Computed values

tetragonal TaAl<sub>3</sub> [No. 139], D022 structure, under a constant hydrostatic pressure of 8 GPa, in shear on (001) along [010], other stresses relaxed, stress and strain counted from the hydrostatic state
functional: r²SCAN
remark: past the first instability in r2SCAN
d(Ta–Al) of the most stretched bond at shear strain γ = 24.5%: 3.336 Å
d(Ta–Al) of the most stretched bond at shear strain γ = 28%: 3.430 Å
d(Ta–Al) of the most stretched bond at shear strain γ = 31.5%: 3.533 Å